DFT results

Q: What does r2SCAN meta-GGA give for Ba2Ga2O5 (C2/m)?
A: The frequency of the lowest Γ-point optical mode (negative values denote imaginary frequencies) is 72.08 cm^-1, the average κL at room temperature is 2.915 W m⁻¹ K⁻¹ and the direction-averaged lattice contribution to the thermal conductivity at room temperature with every element isotopically pure is 2.919 W m⁻¹ K⁻¹.